First-principles data

1. NiBiO4 (I41md): MACE-MPA-0 (machine-learned potential) min. optical phonon freq. at Γ (imag. as negative) 86.57 cm^-1
2. ScAgSnS3 (Cmcm): DFT (PBEsol) min. optical phonon freq. at Γ (imag. as negative) -25.33 cm^-1
3. Sc4InC2S (P-6m2): PET-OMat-S (machine-learned potential) min. optical phonon freq. at Γ (imag. as negative) 57.67 cm^-1
4. Ba6Pd2Zn (P-31m): MACE-MPA-0 (machine-learned potential) min. optical phonon freq. at Γ (imag. as negative) 37.02 cm^-1